- Zr$_{2}$Hf$_{2}$CN$_{3}$ in P$\bar{3}$m1: HSE03 calculated band gap 0.00 eV
- BeO in P42/mnm, +1.5% biaxial strain in the (110) plane: MACE-MPA-0 (machine-learned potential) strain energy per atom 4.372 meV per atom, ⟨σ$_{∥}$⟩ (tension positive) 6.306 GPa
- Cu$_{4}$ZnRh in F$\bar{4}$3m: PET-MAD-S 1.6 (machine-learned potential) E$_{f}$ 0.01 eV/atom
- Zn$_{2}$Pd$_{3}$Mg$_{3}$ in Immm: r2SCAN average volume per atom 15.4 Å³ per atom